Simulation summary

Calculations on one substitutional sulfur atom on the molybdenum sublattice 2.3 Å beneath the Mo/Si-terminated (110) facet of tetragonal-phase MoSi2 (S relaxes off the site) with r2SCAN+rVV10 on rescaled rev-vdW-DF2 geometries (remark: the same calculation in rev-vdW-DF2 missed its lab check on pure metals) yield a reaction energy for substituting S for Mo, consuming H2S(g) and releasing H2(g) and Mo(s) of 4.25 eV and a segregation energy relative to the equivalent site 4.6 Å below the surface (negative if this site is favored) of -1.21 eV.
Calculations on Ta substituted for one Si atom 0.3 Å below the Si-terminated C49-TiSi2(021) surface (axes a < c < b) with rev-vdW-DF2 (remark: this method missed its lab check on pure metals; the real surface would probably be partly covered by its own adatoms) yield a reaction energy ΔE for host + Ta(s) → Ta-substituted host + Si(s) of 2.02 eV and a segregation energy relative to the equivalent site 5.1 Å below the surface (negative if this site is favored) of -0.23 eV.
With PBEsol on r2SCAN geometries, we obtain for Na on Ru's site in amorphous Ru72B28 (mean over sites) (remark: not checked against measurements; a learned potential made the glass) a substitution energy with bulk Na and bulk Ru as reference states of 2.24 eV.
With r2SCAN meta-GGA, we obtain for Ga on Ti's site in amorphous TiN (mean over sites) (remark: not checked against measurements; a learned potential made the glass) a substitution energy with bulk Ga and bulk Ti as reference states of 3.37 eV.